With PET-OMat-S (machine-learned potential), we obtain for CuAu-ordered GaAlN2 (P-4m2) (-3% uniaxial strain along [001], other dimensions held) an energy relative to the unstrained cell of 8.533 meV/atom and a uniaxial stress, positive in tension of -8.223 GPa.
With PBE+U, we obtain for Cs3CuCrO4 (Amm2, no. 38) a volume of 22.0 Å³/atom.
Calculations on HfTi3O8 (Cmmm, no. 65) (-0.75% (010) biaxial strain) with GFN1-xTB (tight binding) yield a hole mass (harmonic mean over directions) of 0.831 m_e, an energy relative to the unstrained cell of 1.391 meV/atom and a mean in-plane stress, positive in tension of -3.075 GPa.
Calculations on TlInSSe (P4/mmm, no. 123) with DFT (PBE) yield a lowest optical phonon at the zone centre (negative if imaginary) of -42.62 cm⁻¹.